Calculated properties

cubic In2O3, fluorine at the oxygen position complexed with nitrogen at the oxygen position, charge +1, spin 1/2, about C1 symmetry, nucleus: In with 5 O at 2.17 to 2.21 Å and 1 N at 2.21 Å, 2.21 Å from the atom with the most spin | PBEsol on HSE06 geometries (remark: the isotropic part lacks core polarization) | isotropic ¹¹⁵In hyperfine coupling a -164 MHz | axial ¹¹⁵In hyperfine coupling b (A∥ = a + 2b) -1.55 MHz